First-principles data

Compound & Symmetry & Case & Method & r$_{min}$(Ge–Al), charge state q = 0 [angstrom] & off-center distance of the Ge dopant, charge state 0 [angstrom] \\
\hline
ordered AlSb$_{0.5}$As$_{0.5}$ & P-4m2 & germanium-for-arsenic substitution, an ordered alloy & HSE06 & 2.46 & 0.03 \\
Al4Sb3As & P-43m & Ge on Sb's site, an ordered alloy & DD-RSH-CAM & 2.49 & 0.04 \\